Simulation summary

r²SCAN+U run on MgFeGa4O8 [Cm] finished: electrons per atom (filled shells, O 2p) = 5.1, band centre from the valence band top (filled shells, O 2p) = -4.72 eV
r2SCAN run on Y2Ni4SnGe3 [P-4m2] finished: electrons per atom (filled shells, Sn 5p) = 2.8, band centre from the Fermi level (filled shells, Sn 5p) = -3.96 eV, electrons per atom (filled shells, Ge 4s) = 1.4, band centre from the Fermi level (filled shells, Ge 4s) = -9.24 eV, electrons per atom (filled shells, Ge 4p) = 3.1, band centre from the Fermi level (filled shells, Ge 4p) = -3.52 eV
r²SCAN+rVV10 run on orthorhombic CsNa5Te3 [#63] finished: electrons per atom (filled shells, Cs 5p) = 6.0, band centre from the valence band top (filled shells, Cs 5p) = -8.23 eV, electrons per atom (filled shells, Te 5s) = 1.8, band centre from the valence band top (filled shells, Te 5s) = -9.33 eV, electrons per atom (filled shells, Te 5p) = 5.3, band centre from the valence band top (filled shells, Te 5p) = -0.79 eV
r²SCAN+rVV10 run on MgHgI2 [R-3m] finished: electrons per atom (filled shells, Hg 5d) = 10, band centre from the valence band top (filled shells, Hg 5d) = -4.34 eV, electrons per atom (filled shells, I 5p) = 5.6, band centre from the valence band top (filled shells, I 5p) = -2.31 eV
r2SCAN run on monoclinic FeIr2Pt [#10] finished: electrons per atom (filled shells, Fe 3d) = 6.5, band centre from the Fermi level (filled shells, Fe 3d) = -3.72 eV, electrons per atom (filled shells, Ir 5d) = 7.9, band centre from the Fermi level (filled shells, Ir 5d) = -3.52 eV, electrons per atom (filled shells, Pt 5d) = 8.9, band centre from the Fermi level (filled shells, Pt 5d) = -4.28 eV
r2SCAN run on orthorhombic Pb2(CO3)F2 [#60] finished: electrons per atom (filled shells, Pb 6s) = 1.9, band centre from the valence band top (filled shells, Pb 6s) = -5.19 eV, electrons per atom (filled shells, Pb 6p) = 0.8, band centre from the valence band top (filled shells, Pb 6p) = -3.95 eV, electrons per atom (filled shells, C 2p) = 1.4, band centre from the valence band top (filled shells, C 2p) = -5.99 eV
r²SCAN+U run on orthorhombic Ni2VBO6 [#62] finished: electrons per atom (filled shells, O 2p) = 4.9, band centre from the valence band top (filled shells, O 2p) = -3.51 eV
r2SCAN run on triclinic Sr2MoO5 [#1] finished: electrons per atom (filled shells, Mo 4d) = 3.4, band centre from the valence band top (filled shells, Mo 4d) = -5.38 eV, electrons per atom (filled shells, O 2p) = 5.0, band centre from the valence band top (filled shells, O 2p) = -2.94 eV
r2SCAN run on orthorhombic Mg2Au8Al [#71] finished: electrons per atom (filled shells, Au 5d) = 9.8, band centre from the Fermi level (filled shells, Au 5d) = -4.76 eV, electrons per atom (filled shells, Al 3p) = 2.7, band centre from the Fermi level (filled shells, Al 3p) = -4.28 eV
r²SCAN+rVV10 run on monoclinic C12H16CdN2O8 [#12] finished: electrons per atom (filled shells, N 2p) = 3.7, band centre from the valence band top (filled shells, N 2p) = -3.91 eV, electrons per atom (filled shells, H 1s) = 0.5, band centre from the valence band top (filled shells, H 1s) = -5.94 eV, electrons per atom (filled shells, Cd 4d) = 10, band centre from the valence band top (filled shells, Cd 4d) = -5.78 eV
r2SCAN run on tetragonal Cs3Hg2F7 [#139] finished: electrons per atom (filled shells, Cs 5p) = 6.0, band centre from the valence band top (filled shells, Cs 5p) = -6.26 eV, electrons per atom (filled shells, Hg 5d) = 9.9, band centre from the valence band top (filled shells, Hg 5d) = -4.32 eV, electrons per atom (filled shells, F 2p) = 5.8, band centre from the valence band top (filled shells, F 2p) = -2.46 eV
r²SCAN+U run on tetragonal Ag2CuF4 [#139] finished: electrons per atom (filled shells, Ag 4d) = 10, band centre from the valence band top (filled shells, Ag 4d) = -1.02 eV, electrons per atom (filled shells, Cu 3d) = 9.1, band centre from the valence band top (filled shells, Cu 3d) = -3.49 eV, electrons per atom (filled shells, F 2p) = 5.7, band centre from the valence band top (filled shells, F 2p) = -3.81 eV
r2SCAN run on cubic AgInGa [#216] finished: electrons per atom (filled shells, Ag 4d) = 9.7, band centre from the Fermi level (filled shells, Ag 4d) = -5.65 eV, electrons per atom (filled shells, In 5s) = 1.2, band centre from the Fermi level (filled shells, In 5s) = -5.42 eV, electrons per atom (filled shells, In 5p) = 1.9, band centre from the Fermi level (filled shells, In 5p) = -3.45 eV
r²SCAN+rVV10 run on monoclinic CsCdAsSe3 [#14] finished: electrons per atom (filled shells, Cs 5p) = 6.0, band centre from the valence band top (filled shells, Cs 5p) = -7.89 eV, electrons per atom (filled shells, Cd 4d) = 10, band centre from the valence band top (filled shells, Cd 4d) = -7.81 eV, electrons per atom (filled shells, As 4s) = 1.8, band centre from the valence band top (filled shells, As 4s) = -10.40 eV
r²SCAN+U+rVV10 run on rhombohedral Cs3VBr6 [#167] finished: electrons per atom (filled shells, Cs 5p) = 6.0, band centre from the valence band top (filled shells, Cs 5p) = -6.87 eV, electrons per atom (filled shells, V 3d) = 3.4, band centre from the valence band top (filled shells, V 3d) = -1.52 eV, electrons per atom (filled shells, Br 4p) = 5.6, band centre from the valence band top (filled shells, Br 4p) = -1.42 eV
r2SCAN run on LuRu2 [P63/mmc] finished: electrons per atom (filled shells, Lu 5d) = 2.1, band centre from the Fermi level (filled shells, Lu 5d) = -2.47 eV, electrons per atom (filled shells, Lu 4f) = 14, band centre from the Fermi level (filled shells, Lu 4f) = -4.37 eV, electrons per atom (filled shells, Ru 4d) = 7.2, band centre from the Fermi level (filled shells, Ru 4d) = -2.66 eV
r2SCAN run on orthorhombic ordered SrGa1.5Al2.5 [#72] finished: electrons per atom (filled shells, Ga 4s) = 1.1, band centre from the Fermi level (filled shells, Ga 4s) = -6.92 eV, electrons per atom (filled shells, Ga 4p) = 2.5, band centre from the Fermi level (filled shells, Ga 4p) = -3.18 eV, electrons per atom (filled shells, Al 3p) = 2.2, band centre from the Fermi level (filled shells, Al 3p) = -3.50 eV
r2SCAN run on monoclinic Y3Ir2Ge4 [#12] finished: electrons per atom (filled shells, Ge 4p) = 2.9, band centre from the Fermi level (filled shells, Ge 4p) = -3.50 eV
r2SCAN run on FePt3Cu2 [Cmmm] finished: electrons per atom (filled shells, Fe 3d) = 6.4, band centre from the Fermi level (filled shells, Fe 3d) = -4.11 eV, electrons per atom (filled shells, Pt 5d) = 9.1, band centre from the Fermi level (filled shells, Pt 5d) = -3.42 eV, electrons per atom (filled shells, Cu 3d) = 9.7, band centre from the Fermi level (filled shells, Cu 3d) = -2.43 eV
r2SCAN run on Cr4RhIr7 [P-1] finished: electrons per atom (filled shells, Cr 3d) = 5.0, band centre from the Fermi level (filled shells, Cr 3d) = -2.30 eV, electrons per atom (filled shells, Rh 4d) = 8.2, band centre from the Fermi level (filled shells, Rh 4d) = -3.45 eV, electrons per atom (filled shells, Ir 5d) = 7.9, band centre from the Fermi level (filled shells, Ir 5d) = -3.76 eV
r²SCAN+rVV10 run on orthorhombic InGa4S7 [#31] finished: electrons per atom (filled shells, S 3p) = 4.6, band centre from the valence band top (filled shells, S 3p) = -2.77 eV
r²SCAN+rVV10 run on monoclinic Sc5HfSb6 [#12] finished: electrons per atom (filled shells, Sc 3d) = 1.8, band centre from the Fermi level (filled shells, Sc 3d) = -2.51 eV, electrons per atom (filled shells, Hf 5d) = 2.9, electrons per atom (filled shells, Sb 5s) = 1.6, band centre from the Fermi level (filled shells, Sb 5s) = -9.79 eV, electrons per atom (filled shells, Sb 5p) = 4.0
r2SCAN run on monoclinic Ta2PdPt6 [#12] finished: electrons per atom (filled shells, Ta 5d) = 3.8, band centre from the Fermi level (filled shells, Ta 5d) = -3.76 eV, electrons per atom (filled shells, Pd 4d) = 9.2, band centre from the Fermi level (filled shells, Pd 4d) = -3.88 eV, electrons per atom (filled shells, Pt 5d) = 8.9, band centre from the Fermi level (filled shells, Pt 5d) = -3.79 eV
r²SCAN+rVV10 run on tetragonal Pt3I8 [#92] finished: electrons per atom (filled shells, Pt 5d) = 8.8, band centre from the valence band top (filled shells, Pt 5d) = -3.20 eV, electrons per atom (filled shells, I 5p) = 5.1, band centre from the valence band top (filled shells, I 5p) = -2.79 eV